Simulation summary

Sb₂Se₂Te, 2D form by PBEsol (remark: doubtful) → electron affinity (EA) 4.77 eV